1. α-cristobalite SiO$_2$(101) slab bearing 4.9 single silanols (≡Si-OH) per square nanometer of surface, those unreacted O-H bonds that were held in place (2 per cell) around the step Al-O-H* + HfCl4 → Al-O-HfCl3* + HCl (earlier: AlMe3 monomer binds at O-H and loses Me as CH4, then H2O replaces the grafted group's Me with OH, releasing CH4 (twice)), 1.6 nm² cell: finite-field PBEsol (remark: not checked against measurements; each bond is taken as a local mode) ΣI_IR of their stretches (before the step, E ∥ surface normal) 295 km/mol
2. H-covered Si(001)-2×1, those unreacted Si-H bonds that were held in place (14 per cell) around the step BH3(g) + H* → BH2* + H2(g) (at a surface Ge atom next to Si), 2.4 nm² cell: finite-field PBEsol (remark: not checked against measurements; the product may have lower forms; each bond is taken as a local mode) post-reaction IR intensity summed over their stretching modes, with the field perpendicular to the surface 173 km/mol